r2SCAN+rVV10 run on bare NiSi (010) substrate (Pnma axes, b < a, c), surface Si atom (bonded to 4 Ni and Si, and to Cl of the adsorbate; level with the adsorbate-free surface's top heavy atom) beside intact adsorbed GaCl3, surface coverage 0.89 nm⁻² (remark: the thin slab distorts; the surface is metastable, as it has a lower form; partly dissociated, with a bond stretched by over 18%; at best metastable, as a reacted form is lower) finished: shortest Si–Ni bond = 2.28 angstrom, d_max(Si–Ni) = 2.43 angstrom, bond distance R(Si–Si) = 2.45 angstrom, silicon–chlorine bond distance to the adsorbate = 2.21 angstrom